## Ti$_8$O$_{13}$ (R$\bar{3}$)
r2SCAN results
remark: no self-trapped carrier was found
stabilization energy due to electron self-trapping: 0.00 eV